Crystal; Symmetry; Case; Theory; Remark; Result
Pt6Cu5Sb; Immm; (001) surface, 11.9 Å film; HSE06; -; D(E) averaged from about 0.2 eV below to about 0.2 eV above EF 0.288 states/eV per atom
Pt2Pd8Sn; C2/m; (001) surface, 17.8 Å film; r2SCAN+rVV10; -; D(E) averaged from about 0.2 eV below to about 0.2 eV above EF 1.252 states/eV per atom
hexagonal PdCeSb; P6₃/mmc; (112̄0) surface, 6.8 Å film; GGA-PBEsol; -; "D(E) averaged from about 0.2 eV below to about 0.2 eV above EF 2.943 states/eV per atom; spin polarisation in the vicinity of the Fermi level 89.85 %; maximum local spin moment 0.970 Bohr magnetons"
orthorhombic VOBr₂; Immm; atomically thin sheet, 1 layer; rVV10; -; "D(E) averaged from about 0.2 eV below to about 0.2 eV above EF 0.418 states/eV per atom; spin polarisation in the vicinity of the Fermi level 99.97 %; maximum local spin moment 0.852 Bohr magnetons"
cubic BiZnCu; F4̄3m; (110) surface, 6.6 Å film; r²SCAN; -; D(E) averaged from about 0.2 eV below to about 0.2 eV above EF 0.274 states/eV per atom
AlGaSc; -; thin (001)-oriented layer, about 8 Å thick (on the ordered crystal's own axes), with Ge for the outermost Ga; HSE06; doubtful; D(E) averaged from about 0.2 eV below to about 0.2 eV above EF 0.439 states/eV per atom
MgCo4Sn6; I-42m; (001) surface, 4.7 Å film; GGA-PBEsol; doubtful; D(E) averaged from about 0.2 eV below to about 0.2 eV above EF 1.340 states/eV per atom
cubic AgNiMg₂; Fm3̄m; -; LDA; -; "D(E) averaged from about 0.2 eV below to about 0.2 eV above EF 0.427 states/eV per atom; average band velocity magnitude at EF 8.063 10⁵ m/s"
Pt3Cu; P4/mmm; (110) surface, 7.7 Å film; r2SCAN+SOC; -; D(E) averaged from about 0.2 eV below to about 0.2 eV above EF 1.146 states/eV per atom
Ga₁₀PdLa₂; -; thin (101)-oriented layer, about 13 Å thick (on the ordered crystal's own axes), with Al for the outermost Ga; r²SCAN; -; D(E) averaged from about 0.2 eV below to about 0.2 eV above EF 0.301 states/eV per atom
Nb2W3Mo6; C2/m; (100) surface, 14.2 Å film; LDA; -; D(E) averaged from about 0.2 eV below to about 0.2 eV above EF 0.685 states/eV per atom
tetragonal CoLaSi₃; I4mm; (100) surface, 6.2 Å film; r²SCAN; -; D(E) averaged from about 0.2 eV below to about 0.2 eV above EF 0.446 states/eV per atom